According to r²SCAN+rVV10, K3PuTe6Zr2 (C2/m, monoclinic) has an energy of formation of -1.3 eV/atom. According to r2SCAN meta-GGA, F8KPaTl2 (I-4m2, tetragonal) has an energy of formation of -3.3 eV/atom. According to r2SCAN meta-GGA, AgBa2Pd6Si (C2/m, monoclinic) has an energy of formation of -0.6 eV/atom. According to r2SCAN meta-GGA, Ca2InSn (Fm-3m, cubic) has an energy of formation of -0.6 eV/atom. According to r²SCAN+rVV10, Tl3In3USe8 (R-3m) has an energy of formation of -0.8 eV/atom. According to r2SCAN meta-GGA, NbZn2 (P63/mmc) has an energy of formation of -0.2 eV/atom. At the r2SCAN meta-GGA level, Ba2Pt4Ga3Ge (P-4m2) shows an energy of formation of -0.9 eV/atom. At the r²SCAN+rVV10 level, Cl6NaPbTl (P-31c, trigonal) shows an energy of formation of -1.4 eV/atom. At the r²SCAN+rVV10 level, CuLa2ScTe5 (Cmc2_1, orthorhombic) shows an energy of formation of -1.5 eV/atom. At the r2SCAN meta-GGA level, Ga3Hf2Zr3 (P6_3/mcm, hexagonal) shows an energy of formation of -0.6 eV/atom. According to r2SCAN meta-GGA, K4O8ScTl3 (R-3m, rhombohedral) has an energy of formation of -1.6 eV/atom. At the r2SCAN meta-GGA level, tetragonal O3SnTi shows an energy of formation of -2.5 eV/atom. According to r2SCAN meta-GGA, CoNiPt2 (Cmmm) has an energy of formation of -0.1 eV/atom. At the r2SCAN meta-GGA level, CaGa5Rh2 (Immm, orthorhombic) shows an energy of formation of -0.6 eV/atom. According to r²SCAN+rVV10, I2Se2TiV (Imm2, orthorhombic) has an energy of formation of -1.1 eV/atom. According to r2SCAN meta-GGA, ScRuIn (Cmcm) has an energy of formation of -0.5 eV/atom. At the r²SCAN+rVV10 level, CuRaS3 (P2_1, monoclinic) shows an energy of formation of -1.0 eV/atom. At the r2SCAN meta-GGA level, LaZn2Al5 (Immm) shows an energy of formation of -0.2 eV/atom. According to r2SCAN meta-GGA, Ag2Li2Sb2Sr (R-3m, rhombohedral) has an energy of formation of -0.7 eV/atom. According to r2SCAN meta-GGA, CaLaNO (R3m, rhombohedral) has an energy of formation of -2.3 eV/atom. According to r2SCAN meta-GGA, AgCoSe2 (R3m) has an energy of formation of -0.2 eV/atom. At the r²SCAN+rVV10 level, CsRbSeSnTe2 (C2/m, monoclinic) shows an energy of formation of -0.9 eV/atom. At the r²SCAN+U level, Fe2O14P4Pd (P2_1/c, monoclinic) shows an energy of formation of -2.1 eV/atom. According to r²SCAN+U, Co5Li7O12 (P-1, triclinic) has an energy of formation of -1.7 eV/atom.